Tl3ZnBr5 in I4/mcm by r2SCAN shifted to the HSE06 gap + SOC → ordinary refractive index at 589 nm 2.35, refractive index nc at 589 nm 2.29
Cs3Eu2Cl9 in P-3m1 by r2SCAN+rVV10 shifted to the HSE06 gap → ordinary refractive index at 589 nm 1.85, refractive index nc at 589 nm 1.84
Ba20Ru11IrO48 in Pm by r2SCAN shifted to the HSE06 gap → index of refraction for b-polarized light (589 nm) 2.30, n (E ∥ a, λ = 589 nm) 2.48, refractive index nc at 589 nm 2.81
RaGd2PtO5 in P4/mbm by r2SCAN shifted to the HSE06 gap → ordinary refractive index at 589 nm 2.26, refractive index nc at 589 nm 2.32